Simulation summary

amorphous SiO2 with 4.1 OH per nm², cell's unreacted O-H bonds (4, held in place) around the step O-H* + Si(nPr)Cl3 → O-Si(nPr)Cl2* + HCl, 1.5 nm² cell | PBEsol Born charges (remark: not checked against measurements; one small patch, and a learned potential made the glass; the product may have lower forms; rough, from few k-points) | total IR intensity of their stretching modes after the reaction step (electric field normal to the surface): 33 km/mol
O_i in amorphous InGaZnO<sub>4</sub> with a low mass density of 5.53 g/cm³, charge -1, with O bonded to Zn at 1.95 Å, Zn at 1.98 Å, In at 2.18 Å, In at 2.25 Å | r2SCAN meta-GGA (remark: a learned potential made the glass) | net charge on that O (Bader partitioning): -1.25 e